{"formula": "orthorhombic V5La2Sb3", "sg": "Amm2", "xc": "r2SCAN+rVV10", "remark": "the magnetic order is undecided", "net magnetization [μ_B/atom]": 0.0}